DFT results

PBEsol gives D03 Fe3Co a mean atomic volume of 11.0 Å³ per atom.